Calculated properties

r2SCAN+rVV10 predicts that the reaction In-O + H2 → In-H + H-O of one molecule with one In-O bond in amorphous In2O3 (at one 2.24 Å bond picked as typical, with the attacked In bonded to 6 O, and the leaving O to 4 In at angles of 97°, 99° and 111° to the bond, with the molecule beside it, before it reacts) (remark: a learned potential made the glass) has a Bader charge of the attacked In of 1.94 e, a Bader charge of the leaving O of -1.31 e, a Bader charge of the molecule's attacking H of 0.03 e and a Bader charge of the transferred H of -0.06 e.